{"formula": "the gas-phase ligand exchange Rh(acac)(cod) + Al(CH3)3 → Rh(CH3)(cod) + Al(acac)(CH3)2", "case": "acac: acetylacetonate, cod: 1,5-cyclooctadiene", "xc": "PW6B95-D3(BJ) on a saddle from the learned potential OrbMol-v2", "remark": "not checked against measurements; DFT didn't confirm this saddle", "Eel(TS) − Eel(separated reactants) for singlet step 1 of 2 [kJ/mol]": -69.5}
{"formula": "vapor-phase conversion of MoOF4 and BH3 into MoH(O)F3 and BH2F by exchange of ligands", "xc": "r2SCAN-D4 on a saddle from the learned potential OrbMol-v2", "remark": "not checked against measurements; DFT didn't confirm this saddle", "Eel(TS) − Eel(separated reactants) for singlet step 2 of 2 [kJ/mol]": -45.6}
{"formula": "gas-phase reaction between WO2Cl2 and SiF2 yielding the insertion product WO2(SiClF2)Cl", "xc": "r2SCAN-D4 on a saddle from the learned potential OrbMol-v2", "remark": "not checked against measurements; DFT didn't confirm this saddle", "relative electronic energy ΔE of the singlet TS (separated reactants as zero) [kJ/mol]": -19.0}
{"formula": "vapor-phase conversion of RhCl3 and Si2H6 into RhHCl2 and SiH3SiH2Cl by exchange of ligands", "xc": "PBE0-D3(BJ) on a saddle from the learned potential OrbMol-v2", "remark": "not checked against measurements; DFT didn't confirm this saddle; a ground state's spin is unsure", "relative electronic energy ΔE of the singlet TS (separated reactants as zero) [kJ/mol]": -145.3}
{"formula": "the gas-phase ligand exchange RhCl(CO)2 + Si2H6 → RhH(CO)2 + SiH3SiH2Cl", "xc": "r2SCAN-D4 on a saddle from the learned potential OrbMol-v2", "remark": "not checked against measurements; DFT didn't confirm this saddle", "Eel(TS) − Eel(separated reactants) for singlet step 1 of 2 [kJ/mol]": -78.2}
{"formula": "gas-phase oxidative addition IrCp(CO) + NH3 → IrH(NH2)Cp(CO)", "xc": "r2SCAN-D4 on a saddle from the learned potential OrbMol-v2", "remark": "not checked against measurements; DFT didn't confirm this saddle; strong spin-orbit coupling is left out", "transition-state electronic energy relative to the separated reactants (triplet path) [kJ/mol]": 129.3}
{"formula": "reaction of TaBr5 with Si2H6 to form Ta(SiH3)Br4 and SiH3Br in the gas phase", "xc": "PBE0-D3(BJ) on a saddle from the learned potential OrbMol-v2", "remark": "not checked against measurements; DFT didn't confirm this saddle", "relative electronic energy ΔE of the singlet TS (separated reactants as zero) [kJ/mol]": 106.2}
{"formula": "gas-phase reaction HfCl4 + SiH(OSiH3)3 → Hf(Si(OSiH3)3)Cl3 + HCl", "case": "second reactant: a molecular model of a hydride; surface modeled: silica", "xc": "r2SCAN-D4 on a saddle from the learned potential OrbMol-v2", "remark": "not checked against measurements; DFT didn't confirm this saddle", "relative electronic energy ΔE of the singlet TS (separated reactants as zero) [kJ/mol]": 147.7}
{"formula": "gas-phase oxidative addition Ru(PhEt) + H2 → RuH2(PhEt)", "case": "PhEt: ethylbenzene", "xc": "ωB97M-V on a saddle from the learned potential OrbMol-v2", "remark": "not checked against measurements; DFT didn't confirm this saddle", "transition-state electronic energy relative to the separated reactants (triplet path, step 1 of 2) [kJ/mol]": -8.7}
{"formula": "gas-phase ligand exchange Ir(C2H4)2Cp + Al(CH3)3 → Ir(C2H4)2(CH3) + Al(CH3)2Cp", "xc": "PBE0-D3(BJ) on a saddle from the learned potential OrbMol-v2", "remark": "not checked against measurements; DFT didn't confirm this saddle", "Eel(TS) − Eel(separated reactants) for singlet step 1 of 2 [kJ/mol]": 130.0}
{"formula": "vapor-phase conversion of TiCl4 and Zn(C2H5)2 into Ti(C2H5)Cl3 and Zn(C2H5)Cl by exchange of ligands", "xc": "PW6B95-D3(BJ) on a saddle from the learned potential OrbMol-v2", "remark": "not checked against measurements; DFT didn't confirm this saddle", "relative electronic energy ΔE of the singlet TS (separated reactants as zero) [kJ/mol]": -12.6}
{"formula": "gas-phase abstraction MoH2Cp2 + H → MoHCp2 + H2", "xc": "PW6B95-D3(BJ) on a saddle from the learned potential OrbMol-v2", "remark": "not checked against measurements; DFT didn't confirm this saddle", "electronic energy of the doublet transition state relative to the separated reactants [kJ/mol]": -22.8}
{"formula": "the gas-phase oxygen transfer WO3 + CO → WO2 + CO2", "xc": "PBE0-D3(BJ) on a saddle from the learned potential OrbMol-v2", "remark": "not checked against measurements; DFT didn't confirm this saddle", "Eel(TS) − Eel(separated reactants) for singlet step 2 of 2 [kJ/mol]": -17.7}
{"formula": "gas-phase oxidative addition IrCp(CO) + Si2H6 → Ir(SiH3)2Cp(CO)", "xc": "PW6B95-D3(BJ) on a saddle from the learned potential OrbMol-v2", "remark": "not checked against measurements; DFT didn't confirm this saddle; strong spin-orbit coupling is left out", "transition-state electronic energy relative to the separated reactants (triplet path) [kJ/mol]": -23.1}
{"formula": "the gas-phase oxygen transfer RhCp + N2O → RhOCp + N2", "xc": "PBE0-D3(BJ) on a saddle from the learned potential OrbMol-v2", "remark": "not checked against measurements; DFT didn't confirm this saddle", "relative electronic energy ΔE of the singlet TS (separated reactants as zero) [kJ/mol]": -13.2}
{"formula": "oxidative addition reaction RhCl3 + HI → RhHCl3I in the gas phase", "xc": "ωB97M-V on a saddle from the learned potential OrbMol-v2", "remark": "not checked against measurements; DFT didn't confirm this saddle; a ground state's spin is unsure", "transition-state electronic energy relative to the separated reactants (triplet path) [kJ/mol]": 25.0}
{"formula": "gas-phase ligand exchange IrCp(CO)2 + AlCl3 → IrCl(CO)2 + AlCpCl2", "xc": "ωB97M-V on a saddle from the learned potential OrbMol-v2", "remark": "not checked against measurements; DFT didn't confirm this saddle", "Eel(TS) − Eel(separated reactants) for singlet step 1 of 2 [kJ/mol]": 39.9}
{"formula": "vapor-phase conversion of Rh(CH2CHCH2)3 and AlH3 into RhH(CH2CHCH2)2 and AlH2(CH2CHCH2) by exchange of ligands", "xc": "ωB97M-V on a saddle from the learned potential OrbMol-v2", "remark": "not checked against measurements; DFT didn't confirm this saddle", "Eel(TS) − Eel(separated reactants) for singlet step 2 of 2 [kJ/mol]": -48.0}
{"formula": "bimolecular gas-phase O-transfer step from Co(CO)2(NO) + N2O to CoO(CO)2(NO) + N2", "xc": "ωB97M-V on a saddle from the learned potential OrbMol-v2", "remark": "not checked against measurements; DFT didn't confirm this saddle; spin-contaminated", "relative electronic energy ΔE of the singlet TS (separated reactants as zero) [kJ/mol]": 172.7, "transition-state electronic energy relative to the separated reactants (triplet path, step 2 of 2) [kJ/mol]": 88.0}
{"formula": "gas-phase ligand exchange Cu(P(CH3)3)Cp + AlH3 → CuH(P(CH3)3) + AlH2Cp", "xc": "PW6B95-D3(BJ) on a saddle from the learned potential OrbMol-v2", "remark": "not checked against measurements; DFT didn't confirm this saddle", "Eel(TS) − Eel(separated reactants) for singlet step 1 of 2 [kJ/mol]": -76.5}